First-principles data

Task: estimate the r²SCAN+rVV10 result for a shorted capacitor of tetragonal (P4mm) PbTiO3 (001) between RuO2-ended SrRuO3(001) electrodes (17 cation planes thick, ending in PbO, cubic perovskite SrRuO3 strained to fit the film, abrupt single-domain model, with La in place of all the outermost cations at its top interface, polarized away from the top interface, reached by spontaneous reversal from the opposite polarity, at the interface that the polarization points toward) (remark: not checked against measurements; the film reconstructed here).
Answer: surface density of contacts between the film's Pb and the electrode's Ru 26.6 per nm², length of the shortest contact between lead in the film and ruthenium in the electrode 3.26 Å, ⟨d⟩ of Pb(film)–Ru(electrode) contacts 3.26 Å, surface density of contacts between the film's Pb and the electrode's Sr 6.6 per nm², length of the shortest contact between lead in the film and strontium in the electrode 3.85 Å and ⟨d⟩ of Pb(film)–Sr(electrode) contacts 3.85 Å